Calculated properties

Bi on Si's site in zinc-blende GeSi (F-43m) (ordered model, charge +1, no free-carrier scattering, 1e20 defects/cm³) was studied in PBEsol (partly with r2SCAN force constants) + T-matrix and Boltzmann transport (remark: the same calculation in r2SCAN missed its lab check on dopants that give free carriers; from a small supercell, whose images affect the defect strongly; the real, disordered material conducts heat much less well), where its κ_L (300 K, boundary MFP 20 nm) equals 7.55 W/(m·K), its κ_L (300 K, boundary MFP 100 nm) equals 15.2 W/(m·K) and its κ_L (300 K, boundary MFP 1000 nm) equals 23.6 W/(m·K).
The Cu_C defect in C (Fd-3m) (charge state -1, 2 unpaired electrons, free-carrier scattering neglected, defect concentration 1 × 10²⁰ cm⁻³) was studied in HSE06 (partly with r2SCAN force constants) + T-matrix and Boltzmann transport (remark: the same calculation in r2SCAN missed its lab check on dopants that give free carriers; leaves out scattering by the defect's spin or reorientation; rough, as its spin state depends on the k-points), where its LTC at 300 K with the defect modelled solely by its mass difference ΔM equals 704 W/(m·K) and its lattice thermal conductivity κ_L at 300 K including only the force-constant perturbation of the defect equals 568 W/(m·K).
The C_O defect in corundum (Al2O3) (q = -1, S = 1/2, no electron-phonon scattering, orientational average) was studied in PBEsol (partly with r2SCAN force constants) + T-matrix and Boltzmann transport (remark: the same calculation in r2SCAN missed its lab check on dopants that give free carriers; the defect's scattering is probably a little low; leaves out scattering by the defect's spin or reorientation), where its lattice thermal conductivity κ_L (300 K, 1e17 defects/cm³) equals 36.5 W/(m·K), its lattice thermal conductivity at 300 K for a defect concentration of 1 × 10¹⁸ cm⁻³ equals 36.4 W/(m·K), its k_L (300 K, defect conc. 1e19 cm⁻³) equals 36.2 W/(m·K), its phonon thermal conductivity at 300 K and a defect density of 1 × 10²⁰ cm⁻³ equals 34.0 W/(m·K) and its κ_lat(300 K) at a defect concentration of 1×10²¹ cm⁻³ equals 25.1 W/(m·K).
Within HSE06 (partly with r2SCAN force constants) + T-matrix and Boltzmann transport, O on As's site in zinc-blende GaAs (F-43m) (neutral, 1 unpaired electron, O relaxed off the site, 1e20 defects/cm³) (remark: the same calculation in r2SCAN missed its lab check; leaves out scattering by the defect's spin or reorientation) is found to have a κ_L (300 K, boundary MFP 20 nm) of 5.43 W/(m·K), a κ_L (300 K, boundary MFP 100 nm) of 9.78 W/(m·K) and a κ_L (300 K, boundary MFP 1000 nm) of 15.4 W/(m·K).
Within PBEsol (partly with r2SCAN force constants) + T-matrix and Boltzmann transport, the Ta_Hf defect in monoclinic HfO2 (P21/c) (q = +1, without phonon-carrier scattering, orientational average) (remark: the same calculation in r2SCAN missed its lab check on dopants that give free carriers; the defect's scattering is probably a little low; the change in the bonds probably reaches beyond the atoms calculated; the host's anharmonic force constants fit less well than usual) is found to have a lattice thermal conductivity κ_L (300 K, 1e17 defects/cm³) of 13.1 W/(m·K), a lattice thermal conductivity at 300 K for a defect concentration of 1 × 10¹⁸ cm⁻³ of 13.1 W/(m·K), a k_L (300 K, defect conc. 1e19 cm⁻³) of 13.1 W/(m·K), a phonon thermal conductivity at 300 K and a defect density of 1 × 10²⁰ cm⁻³ of 12.9 W/(m·K) and a κ_lat(300 K) at a defect concentration of 1×10²¹ cm⁻³ of 11.2 W/(m·K).
The Ge_In defect in bixbyite In2O3 (Ia-3) (1 × 10²⁰ cm⁻³ defects in the +1 charge state on S6 indium sites, excluding phonon scattering by free carriers) was studied in r2SCAN + T-matrix and Boltzmann transport (remark: this method missed its lab check on dopants that give free carriers; the defect's scattering is probably a little low), where its κ_L (300 K, boundary MFP 20 nm) equals 3.64 W/(m·K), its κ_L (300 K, boundary MFP 100 nm) equals 6.08 W/(m·K) and its κ_L (300 K, boundary MFP 1000 nm) equals 10.3 W/(m·K).
Cl on As's site in zinc-blende InAs (F-43m) (charge +2, no free-carrier scattering, 1e20 defects/cm³) was studied in PBEsol (partly with r2SCAN force constants) + T-matrix and Boltzmann transport (remark: the same calculation in r2SCAN missed its lab check on dopants that give free carriers; the host's gap nearly or wholly closes in this functional), where its LTC at 300 K with the defect modelled solely by its mass difference ΔM equals 19.6 W/(m·K).
Within r2SCAN + T-matrix and Boltzmann transport, the S_N defect in α-GaN (defects of charge +1 at 1 × 10²⁰ cm⁻³, no scattering by free electrons or holes) (remark: this method missed its lab check on dopants that give free carriers; the defect's scattering is probably a little low) is found to have a κ_L (⊥ c, 300 K) of 161 W/(m·K) and a lattice contribution to the thermal conductivity in the c direction at 300 K of 162 W/(m·K).
Within r2SCAN + T-matrix and Boltzmann transport, the Cr_Be defect in wurtzite BeO (P63mc) (1 × 10^20 defects per cm^3, each with charge -1 and 5 unpaired electrons, no scattering by free carriers, mean over crystal directions) (remark: this method missed its lab check on dopants that give free carriers; the defect's scattering is probably a little low; leaves out scattering by the defect's spin or reorientation) is found to have a lattice thermal conductivity κ_L at 300 K including only the force-constant perturbation of the defect of 167 W/(m·K).
P on N's site in wurtzite AlN (P63mc) (neutral, 1e20 defects/cm³, averaged over directions) was studied in HSE06 (partly with r2SCAN force constants) + T-matrix and Boltzmann transport (remark: the same calculation in r2SCAN missed its lab check), where its LTC at 300 K with the defect modelled solely by its mass difference ΔM equals 290 W/(m·K) and its lattice thermal conductivity κ_L at 300 K including only the force-constant perturbation of the defect equals 208 W/(m·K).
The Sb_In defect in zinc-blende InP (F-43m) (defects of charge +2 at 1 × 10²⁰ cm⁻³, no scattering by free electrons or holes) was studied in PBEsol (partly with r2SCAN force constants) + T-matrix and Boltzmann transport (remark: the same calculation in r2SCAN missed its lab check on dopants that give free carriers; the defect's scattering is probably a little low), where its κ_L (300 K, boundary MFP 20 nm) equals 3.80 W/(m·K), its κ_L (300 K, boundary MFP 100 nm) equals 8.89 W/(m·K) and its κ_L (300 K, boundary MFP 1000 nm) equals 20.0 W/(m·K).
Within HSE06 (partly with r2SCAN force constants) + T-matrix and Boltzmann transport, the C_i defect in c-Si (net charge: +1, unpaired electrons: 1, free-carrier scattering omitted) (remark: the same calculation in r2SCAN missed its lab check on dopants that give free carriers; leaves out scattering by the defect's spin or reorientation; from a small supercell, whose images affect the defect strongly) is found to have a lattice thermal conductivity κ_L (300 K, 1e17 defects/cm³) of 173 W/(m·K), a lattice thermal conductivity at 300 K for a defect concentration of 1 × 10¹⁸ cm⁻³ of 169 W/(m·K), a k_L (300 K, defect conc. 1e19 cm⁻³) of 142 W/(m·K) and a phonon thermal conductivity at 300 K and a defect density of 1 × 10²⁰ cm⁻³ of 80.4 W/(m·K).
Within HSE06 (partly with r2SCAN force constants) + T-matrix and Boltzmann transport, the Nb_Si defect in 3C-SiC (F-43m) (defects of charge +1 at 1 × 10²⁰ cm⁻³, no scattering by free electrons or holes) (remark: the same calculation in r2SCAN missed its lab check on dopants that give free carriers; may not be converged in the phonon mesh; from a small supercell, whose images affect the defect strongly) is found to have a LTC at 300 K with the defect modelled solely by its mass difference ΔM of 241 W/(m·K).
The Fe_i defect in rutile SnO2 (P42/mnm) (orientation-averaged, defect charge +3, spin moment 5 μ_B, neglecting scattering by free electrons and holes) was studied in r2SCAN + T-matrix and Boltzmann transport (remark: this method missed its lab check on dopants that give free carriers; the defect's scattering is probably a little low; leaves out scattering by the defect's spin or reorientation), where its lattice thermal conductivity κ_L (300 K, 1e17 defects/cm³) equals 47.1 W/(m·K), its lattice thermal conductivity at 300 K for a defect concentration of 1 × 10¹⁸ cm⁻³ equals 46.6 W/(m·K), its k_L (300 K, defect conc. 1e19 cm⁻³) equals 42.4 W/(m·K), its phonon thermal conductivity at 300 K and a defect density of 1 × 10²⁰ cm⁻³ equals 26.4 W/(m·K) and its κ_lat(300 K) at a defect concentration of 1×10²¹ cm⁻³ equals 10.5 W/(m·K).
Within PBEsol (partly with r2SCAN force constants) + T-matrix and Boltzmann transport, interstitial O in zinc-blende AlAs (F-43m) (charge -2, no free-carrier scattering) (remark: the same calculation in r2SCAN missed its lab check on dopants that give free carriers; the defect's scattering is probably a little low) is found to have a lattice thermal conductivity κ_L (300 K, 1e17 defects/cm³) of 70.4 W/(m·K), a lattice thermal conductivity at 300 K for a defect concentration of 1 × 10¹⁸ cm⁻³ of 68.7 W/(m·K), a k_L (300 K, defect conc. 1e19 cm⁻³) of 57.1 W/(m·K), a phonon thermal conductivity at 300 K and a defect density of 1 × 10²⁰ cm⁻³ of 28.9 W/(m·K) and a κ_lat(300 K) at a defect concentration of 1×10²¹ cm⁻³ of 10.4 W/(m·K).
The La_Zn defect in ZnInGaO4 (R3m) (modeled as ordered, net charge +1 per defect, ignoring phonon scattering by free carriers, mean over all directions) was studied in HSE06 (partly with r2SCAN force constants) + T-matrix and Boltzmann transport (remark: the same calculation in r2SCAN missed its lab check on dopants that give free carriers; the defect's scattering is probably a little low; the real, disordered material conducts heat much less well), where its lattice thermal conductivity κ_L (300 K, 1e17 defects/cm³) equals 25.3 W/(m·K), its lattice thermal conductivity at 300 K for a defect concentration of 1 × 10¹⁸ cm⁻³ equals 24.9 W/(m·K), its k_L (300 K, defect conc. 1e19 cm⁻³) equals 22.2 W/(m·K), its phonon thermal conductivity at 300 K and a defect density of 1 × 10²⁰ cm⁻³ equals 15.2 W/(m·K) and its κ_lat(300 K) at a defect concentration of 1×10²¹ cm⁻³ equals 7.26 W/(m·K).
As on Ga's site in β-Ga2O3 (C2/m) (octahedral Ga site, neutral, averaged over directions) was studied in HSE06 (partly with r2SCAN force constants) + T-matrix and Boltzmann transport (remark: the same calculation in r2SCAN missed its lab check), where its lattice thermal conductivity κ_L (300 K, 1e17 defects/cm³) equals 16.2 W/(m·K), its lattice thermal conductivity at 300 K for a defect concentration of 1 × 10¹⁸ cm⁻³ equals 16.2 W/(m·K), its k_L (300 K, defect conc. 1e19 cm⁻³) equals 16.0 W/(m·K), its phonon thermal conductivity at 300 K and a defect density of 1 × 10²⁰ cm⁻³ equals 14.5 W/(m·K) and its κ_lat(300 K) at a defect concentration of 1×10²¹ cm⁻³ equals 9.75 W/(m·K).
The Ge_Si defect in β-Si3N4 (uncharged defects, mean over crystal directions) was studied in PBEsol (partly with r2SCAN force constants) + T-matrix and Boltzmann transport (remark: the same calculation in r2SCAN missed its lab check; this method makes the pure crystal's conductivity far too high), where its lattice thermal conductivity κ_L (300 K, 1e17 defects/cm³) equals 163 W/(m·K), its lattice thermal conductivity at 300 K for a defect concentration of 1 × 10¹⁸ cm⁻³ equals 161 W/(m·K), its k_L (300 K, defect conc. 1e19 cm⁻³) equals 144 W/(m·K), its phonon thermal conductivity at 300 K and a defect density of 1 × 10²⁰ cm⁻³ equals 88.7 W/(m·K) and its κ_lat(300 K) at a defect concentration of 1×10²¹ cm⁻³ equals 36.4 W/(m·K).
The S_As defect in cubic BAs (F-43m) (defects of charge +1 at 1 × 10²⁰ cm⁻³, no scattering by free electrons or holes) was studied in r2SCAN + T-matrix and Boltzmann transport (remark: this method missed its lab check on dopants that give free carriers), where its LTC at 300 K with the defect modelled solely by its mass difference ΔM equals 271 W/(m·K) and its lattice thermal conductivity κ_L at 300 K including only the force-constant perturbation of the defect equals 570 W/(m·K).
The Sb_Zn defect in wurtzite ZnO (defect charge +3, conc. 1E20 cm-3, w/o free-carrier scattering, directional avg.) was studied in r2SCAN + T-matrix and Boltzmann transport (remark: this method missed its lab check on dopants that give free carriers; the change in the bonds probably reaches beyond the atoms calculated), where its LTC at 300 K with the defect modelled solely by its mass difference ΔM equals 39.9 W/(m·K).
Within PBEsol (partly with r2SCAN force constants) + T-matrix and Boltzmann transport, the In_Al defect in AlSb (F-43m) (N_defect = 1E+20 cm-3, zero defect charge) (remark: the same calculation in r2SCAN missed its lab check) is found to have a κ_L (300 K, boundary MFP 20 nm) of 4.18 W/(m·K), a κ_L (300 K, boundary MFP 100 nm) of 8.55 W/(m·K) and a κ_L (300 K, boundary MFP 1000 nm) of 15.4 W/(m·K).
Within HSE06 (partly with r2SCAN force constants) + T-matrix and Boltzmann transport, the N_P defect in zinc-blende AlP (N_defect = 1E+20 cm-3, zero defect charge) (remark: the same calculation in r2SCAN missed its lab check) is found to have a LTC at 300 K with the defect modelled solely by its mass difference ΔM of 92.5 W/(m·K) and a lattice thermal conductivity κ_L at 300 K including only the force-constant perturbation of the defect of 76.6 W/(m·K).
Within HSE06 (partly with r2SCAN force constants) + T-matrix and Boltzmann transport, the Se_Ge defect in alpha-Ge (neutral charge state) (remark: the same calculation in r2SCAN missed its lab check; rough, as its electronic state depends on the k-points; the force constants are rough) is found to have a lattice thermal conductivity κ_L (300 K, 1e17 defects/cm³) of 66.4 W/(m·K), a lattice thermal conductivity at 300 K for a defect concentration of 1 × 10¹⁸ cm⁻³ of 65.6 W/(m·K), a k_L (300 K, defect conc. 1e19 cm⁻³) of 59.4 W/(m·K), a phonon thermal conductivity at 300 K and a defect density of 1 × 10²⁰ cm⁻³ of 37.8 W/(m·K) and a κ_lat(300 K) at a defect concentration of 1×10²¹ cm⁻³ of 14.1 W/(m·K).
Within HSE06 (partly with r2SCAN force constants) + T-matrix and Boltzmann transport, Sb on P's site in zinc-blende GaP (F-43m) (neutral, 1e20 defects/cm³) (remark: the same calculation in r2SCAN missed its lab check) is found to have a LTC at 300 K with the defect modelled solely by its mass difference ΔM of 48.2 W/(m·K) and a lattice thermal conductivity κ_L at 300 K including only the force-constant perturbation of the defect of 93.1 W/(m·K).